Calculated properties

| formula | space group | system | functional | EA [eV] |
|---|---|---|---|---|
| ScInN2 | C2/m | (100) surface, 13.6 Å film | LDA | 2.85 |
| Pb2SSe(11-20) surface | #166 | 10.8 Å thick | PBEsol | 4.43 |